compound & method & energy difference ΔE with respect to the wurtzite phase [meV atom⁻¹] \\
\hline
B3 zinc oxide & rigid-ion Morse (force field) & 20.66 \\